Calculations on FeTiBr2F5 [Cmmm] with r2SCAN+U yield a magnetization M of 0.56 μB/atom. Calculations on BaKSb [P6̄2m] with r2SCAN yield a magnetization M of 0.00 μB/atom.